Computed values

hexagonal GaCuSr in P6_3/mmc; vdW-DF-C09; volume 22.9 Å³ per atom